Calculated properties

Crystal; System; Functional; Remark; Result
Si0.5Ge0.5(100)-(2×1), with one H on each dimer atom; "N atom (in NH2; bonded to 2 H, and to Si of the surface) of reacted NH (turned into NH2 (with H from the slab, on Si)), coverage 0.82 per nm²"; r²SCAN+rVV10; "one random arrangement of the alloy; other products may be lower"; "bonded N–H distance 1.01 Å; r(N_ads–Si_surf) 1.72 Å; height along the surface normal, measured from the adsorbate-free slab's topmost heavy atom 1.5 Å"
hydroxylated (-111) surface of monoclinic ZrO2 with 4.5 bridging OH groups per nm²; "N atom (bonded to H, N and C; donating an H bond to O) of intact adsorbed benzotriazole, coverage 0.75 × 10¹⁴ cm⁻²"; r²SCAN+rVV10; "at best metastable, as a reacted form is lower; a bond of the surface opens"; "bonded N–H distance 1.09 Å; bond length d(N-N) 1.33 Å; bonded N–C distance 1.35 Å; d(H···O) of the donated H-bond 1.48 Å; height along the surface normal, measured from the adsorbate-free slab's topmost heavy atom 1.8 Å"
β-Si3N4(10-10) with 4.5 NH2 and 4.5 NH per nm²; "surface N atom (bonded to 2 H and Si, and to In of the adsorbate; donating 2 H bonds to N; 0.1 Å above the adsorbate-free surface's top heavy atom) beside intact adsorbed InMe3, coverage 0.76 per nm²"; r²SCAN+rVV10; -; "bonded N–H distance 1.02 Å; bonded N–Si distance 1.76 Å; N–In bond length to the adsorbate 2.35 Å; minimum d(H···A) for hydrogen bonds donated to N 1.99 Å"